Simulation summary

| Compound | Symmetry | System | Method | Density of states within about 0.4 eV of the Fermi level [states/eV per atom] |
|---|---|---|---|---|
| ZrSn3Se8 | P2/m | on the lattice of VSn3Se8 | r2SCAN+D3(BJ) | 0.203 |